DFT results

one Pd atom filling a single Si vacancy 0.6 Å beneath the Co/Si-terminated (100) facet of CoSi by r²SCAN+rVV10 on rescaled rev-vdW-DF2 geometries (remark: the same calculation in rev-vdW-DF2 missed its lab check on pure metals; the slab may have a lower magnetic state) => segregation energy E$_{seg}$ with respect to the same type of site at a depth of 4.4 Å (negative if this site is favoured) -0.56 eV
Ru(10-10) with one Ru atom 3.0 Å below the surface replaced by Co by r²SCAN+rVV10 on rescaled rev-vdW-DF2 geometries (remark: the same calculation in rev-vdW-DF2 missed its lab check on pure metals; its moment differs between functionals, so its structure may too; a lower magnetic state may have been missed; reference state: its moment differs between functionals, so its structure may too; reference state: a lower magnetic state may have been missed) => segregation energy E$_{seg}$ with respect to the same type of site at a depth of 4.6 Å (negative if this site is favoured) 0.02 eV